Computed values

| formula | space group | system | method | result |
|---|---|---|---|---|
| Cu6SnWS8 | F-43m | W vacancy | r²SCAN with HSE06 band edges | unpaired electrons (charge 0) 0.00; unpaired electrons (charge -1) 1 |
| InMgAg$_2$F$_7$ weberite(013) surface | - | outermost layer 3 F, subsurface Ag$_3$In, from the bulk band edges | HSE06 | electron affinity 4.02 eV |
| Ti$_8$O$_{15}$(001) surface | No. 2 | outermost layer O, subsurface Ti$_2$O | r²SCAN+U | calculated gap at face 0.61 eV |
| rutile stannic oxide | No. 136 | V$_{O}$–V$_{O}$ center | HSE06 | metastable transition level above valence band (+3/+2) 0.62 eV; metastable transition level below conduction band (+3/+2) 2.22 eV |